DFT results

r2SCAN meta-GGA predicts that a PrCuAl3(100) slab in I4mm, #107 has a vacuum work function of 4.1 eV.
r2SCAN+rVV10 gives CdZnP4 in C2221, #20 a K0 of 71 GPa.
r2SCAN meta-GGA gives a dilute Cu impurity in VFeB6 in Pmn21, #31 a solution energy of Cu of 1.32 eV, a ΔH_sol(Cu) at saturation of 1.32 eV, a change in supercell volume due to one Cu atom of 1.4 Å^3 and a change in heat of solution ΔH_sol on going from the elemental reference to saturation of 0.00 eV.
r2SCAN meta-GGA predicts that Zr2WC3 in C2/m has a G-modulus of 179 GPa and a modulus of elasticity of 441 GPa.
r2SCAN meta-GGA gives the (20-3) surface of Y2ThNi2 in C2/m (no spin) a vacuum work function of 2.8 eV.
r2SCAN meta-GGA gives a SrLaMnSbO6(010) slab in Pc, #7 (remark: on (010), next to Mn and O) a ΔE‡_diss from H2(g) (r²SCAN) of 0.77 eV and a H2 dissociation TS energy (r2SCAN) of 0.77 eV.
r2SCAN meta-GGA predicts that a WMnFeAl(110) slab in F-43m, #216 (nonmagnetic calculation) has a surface energy of 3.3 J/m^2.
r2SCAN meta-GGA gives Na4Ga3Ge3O12(OH) in P63 a ρ of 3.45 g cm⁻³, an E_compound − E_competing phases of 60 meV per atom and a cohesive energy per atom of 4.53 eV per atom.
DFT-LDA predicts that Nb3IrB4 in Pmmm, #47 has a cell volume per atom of 11 Å³/atom.
r2SCAN+U predicts that hafnium tungstate in P-3m1, #164 has a K0 of 34 GPa. Experimentally, HfW2O8 (α, P213) has a bulk modulus of 69 GPa (298 K).
r2SCAN meta-GGA gives LaOsIrB2 in Fdd2, #43 a K0 of 198 GPa.
r2SCAN meta-GGA predicts that the (011) surface of Zr7Sn15TaTcO48 in P1 has a surface energy of 1.2 J/m^2.
r2SCAN meta-GGA gives Y2GaSbSe in R-3m a cell volume per atom of 28 Å³/atom.
HSE06 hybrid DFT gives Sr3La3Sc3Ge2SiO18 in P3, #143 a calculated band gap of 6.0 eV.
r2SCAN+rVV10 predicts that Ba3SbTe in P3m1, #156 has a G-modulus of 7 GPa and a modulus of elasticity of 18 GPa.
r2SCAN+rVV10 predicts that Zn3Ga2Al4Se12 in C2 has a G-modulus of 28 GPa and a modulus of elasticity of 70 GPa.